DFT results

MGGAC run on Zr2TiSe3Te3 (P3m1), at 4.5 GPa finished: DOS within ~0.2 eV of EF = 0.229 states/eV per atom
r2SCAN run on TiRhPdGa (F-43m), on the lattice of MnRhPdGa finished: DOS within ~0.2 eV of EF = 0.772 states/eV per atom, Fermi-surface average of vF = 2.976 10⁵ m/s, elastic stiffness c11 = 188.4 GPa, elastic stiffness c12 = 237.2 GPa, elastic stiffness c44 = 86.76 GPa
PBEsol run on Ir7 Zn1 (Fm-3m) (remark: doubtful) finished: DOS within ~0.2 eV of EF = 0.757 states/eV per atom
HSE06 run on Fe3Ni (P2/m) finished: DOS within ~0.2 eV of EF = 0.311 states/eV per atom, spin polarization P close to the Fermi level = -36.98 %, maximum local spin moment = 2.907 μB
rVV10 run on Pt2 S2 Se4 Ti1 (P3m1), pressure: 1.5 GPa finished: DOS within ~0.2 eV of EF = 0.329 states/eV per atom
WC run on Pt7 Ti1 (Fm-3m) finished: DOS within ~0.2 eV of EF = 1.048 states/eV per atom
r2SCAN run on Rh3Pd2 (R-3m) finished: DOS within ~0.2 eV of EF = 1.429 states/eV per atom
PBEsol run on Ni2 Sc2 Zn1 (Immm), -2.25% (010) biaxial strain finished: DOS within ~0.2 eV of EF = 0.660 states/eV per atom, E_strained − E_unstrained = 10.13 meV/atom, average in-plane stress (tensile positive) = -4.550 GPa
LDA run on NaTlAs (C2/m) finished: DOS within ~0.2 eV of EF = 0.373 states/eV per atom
r2SCAN+rVV10 run on Ga2AlN2P (P3m1), at 10 GPa finished: DOS within ~0.2 eV of EF = 0.084 states/eV per atom
HSE12s run on B4 Nb3 (Immm) finished: DOS within ~0.2 eV of EF = 0.257 states/eV per atom
vdW-DF run on Ga3 Mg3 Ni2 Pd1 (P-6), uniaxial [11-20] strain of +2% finished: DOS within ~0.2 eV of EF = 0.435 states/eV per atom